The reaction Ta-O-H* + GaMe3 → Ta-O-GaMe2* + CH4 (next cycle's ligand exchange; following O-H* + TaCl5 → O-TaCl4* + HCl and then O-TaCl4* + H2O → O-TaCl3(OH)* + HCl and then O-TaCl3(OH)* + H2O → O-TaCl2(OH)2* + HCl and then O-TaCl2(OH)2* + H2O → O-TaCl(OH)3* + HCl and then O-TaCl(OH)3* + H2O → O-Ta(OH)4* + HCl; the grafted Ta is bonded to one O and one OH of the surface) on α-cristobalite SiO2(101) at a hydroxyl coverage of 4.9 nm⁻² (one OH per silanol Si) (1.63 nm² cell) was studied in RPBE//r²SCAN+rVV10 (remark: r2SCAN+rVV10 missed its lab check on barriers; other bonds change too), where its activation barrier (from the adsorbed state) equals 0.74 eV, its transition-state energy (relative to the separated reactants) equals 0.73 eV and its reverse barrier (from the adsorbed products) equals 1.64 eV.
The reaction SiF4(g) → SiF3* + F* (dissociative adsorption; SiF3 goes to the Ge rest atom and F to the Ge adatom) at an adatom and the nearest rest atom (bare Ge and bare Ge) on 2×2 adatom structure of clean Ge(111) (1.66 nm² cell) was studied in r²SCAN+rVV10 (remark: this method missed its lab check on barriers; a higher saddle may lie on the way), where its activation barrier (from the adsorbed state) equals 0.67 eV, its transition-state energy (relative to the separated reactants) equals 0.41 eV, its reverse barrier equals 0.46 eV and its overall barrier (largest rise from any state to a later one) equals 0.67 eV.
The ligand transfer F* + Al(CH3)3 → CH3* + AlF(CH3)2, which hands CH3 to a top Al atom (originally bonded to 3 O and 3 F; already with 1 CH3 in place of as many F) on fluorinated α-Al2O3(0001), θ(F) = 15.3 nm⁻² (1.37 nm² cell) was studied in HSE06-D3(BJ)//r²SCAN+rVV10 (remark: r2SCAN+rVV10 missed its lab check on barriers; a surface atom is also pulled from its site; other bonds change too), where its activation barrier (from the adsorbed state) equals 2.18 eV, its transition-state energy (relative to the separated reactants) equals 1.65 eV and its reverse barrier (from the adsorbed products) equals 1.34 eV.
The reaction B2H6(g) → BH3* + BH3(g) (dissociative adsorption; one BH3 stays on the B atom) at the two atoms of one dimer (bare Ge and bare B) on H-terminated Ge(001)-(2×1) except at the reaction site (2.56 nm² cell) was studied in rev-vdW-DF2//r²SCAN+rVV10 (remark: r2SCAN+rVV10 missed its lab check on barriers; a higher saddle may lie on the way; no saddle was found), where its activation barrier (from the start of the path) equals 0.58 eV.
Within rev-vdW-DF2//r²SCAN+rVV10, the reaction Si-N-H* + Ti(NMe2)4 → Si-N-Ti(NMe2)3* + HNMe2 (next cycle's ligand exchange; following N-H* + SiCl4 → N-SiCl3* + HCl and then N-SiCl3* + NH3 → N-SiCl2(NH2)* + HCl and then N-SiCl2(NH2)* + NH3 → N-SiCl(NH2)2* + HCl and then N-SiCl(NH2)2* + NH3 → N-Si(NH2)3* + HCl; the grafted Si is bonded to one NH of the surface) on β-Si3N4(0001) surface with 6.0 NH2/nm² and 6.0 NH/nm² (1.50 nm² cell) (remark: r2SCAN+rVV10 missed its lab check on barriers) is found to have an activation barrier (from the adsorbed state) of 0.66 eV, a transition-state energy (relative to the separated reactants) of 0.04 eV and a reverse barrier (from the adsorbed products) of 0.27 eV.
The ligand transfer F* + SiCl2(CH3)2 → Cl* + SiFCl(CH3)2, which hands Cl to a top Li atom (originally bonded to 5 F) on (100) LiF surface (1.18 nm² cell) was studied in RPBE//r²SCAN+rVV10 (remark: r2SCAN+rVV10 missed its lab check on barriers; a lower path may exist), where its activation barrier (from the adsorbed state) equals 1.14 eV, its transition-state energy (relative to the separated reactants) equals 1.38 eV and its reverse barrier (from the adsorbed products) equals 0.34 eV.
Within ωB97M-V//r²SCAN+rVV10, the reaction BCl3(g) + H* → BCl2* + HCl(g) (exchange with a surface group; the two bonds swap partners) at a surface Sn atom next to Ge on Ge(001)-(2×1)-H surface (2.56 nm² cell) (remark: not checked against measurements) is found to have an activation barrier (from the adsorbed state) of 1.69 eV, a transition-state energy (relative to the separated reactants) of 1.34 eV, a reverse barrier (from the adsorbed products) of 1.02 eV and an overall barrier (largest rise from any state to a later one, desorption included) of 1.69 eV.
The ligand transfer F* + AlCl(CH3)2 → Cl* + AlF(CH3)2, which hands Cl to a top Ni atom (originally bonded to 5 F) on NiF2(110) (1.20 nm² cell) was studied in ωB97M-V//r²SCAN+rVV10 (remark: r2SCAN+rVV10 missed its lab check on barriers; no saddle was found; the ligand ends on another atom), where its activation barrier (from the adsorbed state) equals 1.70 eV.